Calculated properties

According to rVV10, 2H-WTe2 (P63/mmc) (+2.4% biaxial strain in the (0001) plane, other dimensions held) has a lowest q = 0 optical phonon frequency ν_opt (minus sign if imaginary) of 18.56 cm-1.
According to DFT (r2SCAN), Li4AgCl5 (R3m) (+1% uniaxial strain along [1-100]) has a lowest q = 0 optical phonon frequency ν_opt (minus sign if imaginary) of 18.82 cm-1, a mean high-frequency relative permittivity of 2.611 and an isotropically averaged refractive index n(λ → ∞) of 1.616.
At the PET-MAD-S 1.6 (machine-learned potential) level, LaPtSn (P-6m2) (under biaxial strain of -2.4% in the (11-20) plane) shows a lowest q = 0 optical phonon frequency ν_opt (minus sign if imaginary) of 60.43 cm-1.
At the r2SCAN+D3(BJ) level, SnGe5P6 (Cm) (at 6 GPa) shows a lowest q = 0 optical phonon frequency ν_opt (minus sign if imaginary) of 66.25 cm-1.
At the PET-OMat-S (machine-learned potential) level, VRuPt2 (P4/mmm) shows a lowest q = 0 optical phonon frequency ν_opt (minus sign if imaginary) of 79.50 cm-1.
According to DFT (r2SCAN), LaCoCd5 (P4/mmm) (using the LaCoIn5 cell parameters) has a lowest q = 0 optical phonon frequency ν_opt (minus sign if imaginary) of 30.55 cm-1.
According to DFT (PBEsol), NbNi6Ga (P4/mmm) has a lowest q = 0 optical phonon frequency ν_opt (minus sign if imaginary) of 147.9 cm-1, a basal-plane ρe-ph at 300 K of 16.92 μΩ·cm, a c-axis electron-phonon resistivity at 300 K of 21.84 μΩ·cm, a total EPC strength λ of 0.080 and a conduction-electron mean free path at 300 K of 24.12 nm.
According to hybrid DFT (HSE06), CaTi2Pt2 (I4/mmm) (on the lattice of CaZr2Pt2) has a lowest q = 0 optical phonon frequency ν_opt (minus sign if imaginary) of 91.28 cm-1.